Simulation summary

an O vacancy near the interface of GeO2 on Ge(001), 2.7 Å into the amorphous GeO2 from interface 1, at a site bonded to 2 Ge by r2SCAN meta-GGA (remark: one site in one model; one charge is only metastable; includes a wider rearrangement of the stack; its rebonding leaves an atom further out short of a bond; not converged with the cell's size; the same calculation in HSE06 missed its lab check) => thermodynamic charge-state transition energy (0/-2) from the top of the germanium valence band 0.37 eV